DFT results

Q: What does r²SCAN give for Ca4Cu2Ga3 (space group C2/m)?
A: The volume is 23 A^3/atom.

Task: estimate the r2SCAN+rVV10 result for NaSbBr2Cl4 (space group P42/m).
Answer: volume 27 A^3/atom

Q: What does r²SCAN give for Ga4Al3 (space group C2/m, monoclinic)?
A: The volume is 18 A^3/atom.

Task: estimate the r2SCAN+rVV10 result for CsKReS4 (space group P2_1/m, monoclinic).
Answer: volume 29 A^3/atom

Q: What does r²SCAN give for CaAgSi2 (space group Pnma)?
A: The volume is 20 A^3/atom.

Q: What does r2SCAN+U+rVV10 give for Tl2InCrBr6 (space group P2_1/c, monoclinic)?
A: The volume is 31 A^3/atom.

Task: estimate the r2SCAN+U result for Ba3Cu2HgO6 (space group P4/mmm, tetragonal).
Answer: volume 17 A^3/atom

Q: What does r²SCAN give for K2NaRhH6 (space group P-3m1, trigonal)?
A: The volume is 16 A^3/atom.